* Y4GePSe2 (space group P2/m, monoclinic): DFT (r2SCAN) elastic stiffness C11 149 GPa, elastic stiffness C12 39.8 GPa, elastic stiffness C13 49.8 GPa, elastic stiffness C22 149 GPa, elastic stiffness C23 50.5 GPa, elastic stiffness C33 131 GPa
* NbAuAl2 (space group P4/mmm): DFT (r2SCAN) elastic stiffness C11 249 GPa, elastic stiffness C12 128 GPa, elastic stiffness C13 104 GPa, elastic stiffness C33 231 GPa, elastic stiffness C44 71.9 GPa, elastic stiffness C66 113 GPa
* Ag5OF5 (space group C2/m): DFT (r2SCAN) elastic stiffness C44 2.4 GPa, elastic stiffness C55 16.6 GPa, elastic stiffness C66 2.1 GPa, elastic stiffness C15 -10.5 GPa, elastic stiffness C25 1.4 GPa, elastic stiffness C35 0.8 GPa
* Ta3V4Sn (space group P4/mmm): DFT (r2SCAN) elastic stiffness C11 270 GPa, elastic stiffness C12 110 GPa, elastic stiffness C13 129 GPa, elastic stiffness C33 252 GPa, elastic stiffness C44 88.1 GPa, elastic stiffness C66 62.5 GPa
* potassium copper phosphate (space group Cmce, orthorhombic): DFT (r2SCAN) elastic stiffness C11 112 GPa, elastic stiffness C12 40.6 GPa, elastic stiffness C13 36.9 GPa, elastic stiffness C22 51.8 GPa, elastic stiffness C23 21.1 GPa, elastic stiffness C33 85.3 GPa
* cesium calcium cerium selenide (Cs2CaCe2Se6) (space group C2/m, monoclinic): r2SCAN+rVV10 elastic stiffness C46 5.8 GPa
* Ca-Au-Al compound Ca2Au3Al2 (space group Cmcm, orthorhombic): DFT (r2SCAN) elastic stiffness C11 126 GPa, elastic stiffness C12 49.0 GPa, elastic stiffness C13 64.2 GPa, elastic stiffness C22 148 GPa, elastic stiffness C23 51.5 GPa, elastic stiffness C33 116 GPa
* Y-Zn-Ga compound YZn3Ga (space group I4mm, tetragonal): DFT (r2SCAN) elastic stiffness C11 162 GPa, elastic stiffness C12 32.3 GPa, elastic stiffness C13 65.1 GPa, elastic stiffness C33 135 GPa, elastic stiffness C44 52.8 GPa, elastic stiffness C66 45.4 GPa
* C10H8Cl2Fe (space group C2/c, monoclinic): r2SCAN+rVV10 elastic stiffness C44 4.5 GPa, elastic stiffness C55 9.6 GPa, elastic stiffness C66 7.2 GPa, elastic stiffness C15 4.7 GPa, elastic stiffness C25 -0.9 GPa, elastic stiffness C35 -1.4 GPa
* Fe-Ru-Ga compound FeRu6Ga5 (space group Cmmm, orthorhombic): DFT (r2SCAN) elastic stiffness C11 385 GPa, elastic stiffness C12 122 GPa, elastic stiffness C13 175 GPa, elastic stiffness C22 383 GPa, elastic stiffness C23 174 GPa, elastic stiffness C33 339 GPa
* La-Y-Ag compound La4YAg (space group P4/mmm, tetragonal): DFT (r2SCAN) elastic stiffness C11 59.3 GPa, elastic stiffness C12 11.2 GPa, elastic stiffness C13 24.1 GPa, elastic stiffness C33 45.5 GPa, elastic stiffness C44 28.4 GPa, elastic stiffness C66 13.4 GPa
* C6H22Cl4N2Sn (space group P-1, triclinic): r2SCAN+rVV10 elastic stiffness C44 7.7 GPa, elastic stiffness C55 9.0 GPa, elastic stiffness C66 7.2 GPa, elastic stiffness C14 1.3 GPa, elastic stiffness C15 -1.2 GPa, elastic stiffness C16 0.3 GPa
* FeSiP3O11 (space group R-3c): r2SCAN+U elastic stiffness C11 104 GPa, elastic stiffness C12 8.2 GPa, elastic stiffness C13 23.6 GPa, elastic stiffness C33 180 GPa, elastic stiffness C44 26.2 GPa, elastic stiffness C14 -2.0 GPa
* yttrium nickel manganese oxide (Y4NiMn3O12) (space group P-1, triclinic): r2SCAN+U elastic stiffness C11 284 GPa, elastic stiffness C12 131 GPa, elastic stiffness C13 131 GPa, elastic stiffness C22 269 GPa, elastic stiffness C23 156 GPa, elastic stiffness C33 272 GPa
* Ca3Au4Si2 (space group C2/m): DFT (r2SCAN) elastic stiffness C11 106 GPa, elastic stiffness C12 56.5 GPa, elastic stiffness C13 49.4 GPa, elastic stiffness C22 158 GPa, elastic stiffness C23 61.2 GPa, elastic stiffness C33 106 GPa
* Ba2Pd2Ag (space group Immm): DFT (r2SCAN) elastic stiffness C44 14.3 GPa, elastic stiffness C55 11.9 GPa, elastic stiffness C66 25.2 GPa